DFT results

When a single Pt adatom on Cu(100) under 3% of biaxial compression is calculated with transition-state theory on PBEsol with r2SCAN+rVV10's prefactor (remark: not checked against measurements; the prefactor is assumed, and may be tenfold off), the rate per path of exchange with a surface atom (25 °C) is 1.1e-05 s⁻¹, the rate per path of exchange with a surface atom (100 °C) is 0.035 s⁻¹, the rate per path of exchange with a surface atom (250 °C) is 320 s⁻¹ and the rate per path of exchange with a surface atom (400 °C) is 52000 s⁻¹.
When a single Co adatom on Ta(110) with Mg in a quarter of its top layer is calculated with transition-state theory on PBEsol with r2SCAN+rVV10's prefactor (remark: not checked against measurements; functionals disagree on its spin; the added element's arrangement is assumed; the prefactor is assumed, and may be tenfold off), the rate per path of exchange with a surface atom (25 °C) is 0.00015 s⁻¹, the rate per path of exchange with a surface atom (100 °C) is 0.32 s⁻¹, the rate per path of exchange with a surface atom (250 °C) is 2000 s⁻¹ and the rate per path of exchange with a surface atom (400 °C) is 250000 s⁻¹.
We ran transition-state theory on r2SCAN+rVV10 on a single Ni adatom on Al(110) (remark: this method missed its lab check on barriers; the adatom is metastable, as it's lower once it enters or rearranges the surface; the prefactor is assumed, and may be tenfold off) and found that its rate per path of exchange with a surface atom (25 °C) is 4400 s⁻¹, its rate per path of exchange with a surface atom (100 °C) is 280000 s⁻¹, its rate per path of exchange with a surface atom (250 °C) is 3.2e+07 s⁻¹ and its rate per path of exchange with a surface atom (400 °C) is 4.4e+08 s⁻¹.